crystal  space group  system  functional  remark  result
Co2HfSi2  I4/mmm  +1.2% shear strain between [100] and [001]  LDA (VWN)  -  DOS within ~0.2 eV of E_F 0.523 states/eV per atom
Cu2MnSnSSe3  Cm  -  MACE-MPA-0 (machine-learned potential)  without LO-TO splitting  maximum zone-center phonon frequency (no LO-TO splitting) 274 cm-1
TeS2  R-3m  -3% biaxial strain in the (0001) plane  LDA  without LO-TO splitting  maximum zone-center phonon frequency (no LO-TO splitting) 320 cm-1
ZrW3Ge2  I4mm  -  r2SCAN+SOC  -  calculated band-gap energy 0.00 eV
Ge9Si5  R3m  -  LDA  doubtful: it includes the strain energy of another functional's geometry  heat of formation 0.02 eV/atom
NaHTe  C2  -  r²SCAN  doubtful  V/N 31.4 Å^3/atom
Co4Ni  Immm  -1.2% biaxial strain in the (100) plane  HSE  -  net magnetic moment μ 1.80 μB per atom
HfRuIrTl  F-43m  -  WC  -  calculated band-gap energy 0.00 eV
HgI  I4/mmm  -  optB88-vdW  -  minimum optical phonon frequency ω_min at the Γ point (imaginary modes negative) 22.80 cm-1
TiV2TaC4  R3m  -  BLYP  doubtful: it includes the strain energy of another functional's geometry  heat of formation -0.63 eV/atom
InO  I4/mmm  -1% biaxial strain in the (001) plane  PBEsol on HSE06 bands+SOC  -  electron mobility averaged over all directions at room temperature 721.8 cm²/(V s); electron mobility at room temperature averaged over directions in the strained plane 490.7 cm²/(V s); 300 K electron mobility, perpendicular to the plane of strain 1184 cm²/(V s); Tr(μ_h)/3 at room temperature 73.67 cm²/(V s); average μ_h in the strain plane at room temperature 6.431 cm²/(V s); hole mobility μ_h normal to the plane of strain at room temperature 208.1 cm²/(V s)
Hf4SiC2P  P-6m2  -  GGA-PBEsol  -  electron-phonon resistivity at 300 K 30.3 μΩ cm
HfSSe  P3m1  at 8 GPa  optB88-vdW  doubtful: the gap is so narrow that the bands may be crossed or inverted  calculated smallest direct gap 0.914 eV
Ba2Mg2O2SeTe  P3m1  -  GGA-PBEsol  -  static dielectric constant 10.3
Hf4RhIn  P4/mmm  -  HSE  -  heat of formation -0.48 eV/atom
Cs2BrClF2  I4mm  -  r²SCAN  -  calculated band-gap energy 3.21 eV